[r²SCAN] ScAg6Al6 in Immm: absorption of a small sphere in water (400 to 700 nm) = 12 μm²/μm³, absorption of a small sphere in water (700 to 1350 nm) = 3.9 μm²/μm³